Within PBEsol, the band of the O-H stretch of OH bonded to Si and Sn (one mode per cell) at the reacting site before the step Sn-O-H* + HfCl4 → Sn-O-HfCl3* + HCl (earlier: SnCl4 binds at O-H and loses Cl as HCl, then H2O replaces the grafted group's Cl with OH, releasing HCl (three times)) on α-cristobalite SiO₂(101) with a single-silanol density of 4.9 nm⁻² (in-plane cell area of 1.6 nm²) (remark: such values missed their lab check in r2SCAN+rVV10) is found to have a harmonic frequency ω of 3575 cm-1.